crystal; space group; case; method; result
Cu2SSe3SiZn; Cm, monoclinic; Cm ordered phase, 67% dissimilar pairs; HSE06 hybrid DFT; "lattice constant a 7.694 Å; lattice constant b 7.756 Å; lattice constant c 6.707 Å; density 4.934 g/cm³; mean distance to the nearest neighbour 2.271 Å"
NiAs-type nickel monoselenide; -; -; GGA-PBEsol; "elastic constant C13 100.5 GPa; elastic constant C33 201.5 GPa; elastic constant C44 24.34 GPa; Poisson's ratio (Hill average) 0.394; longitudinal speed of sound in a polycrystal 4.816 km/s; transverse speed of sound in a polycrystal 2.011 km/s"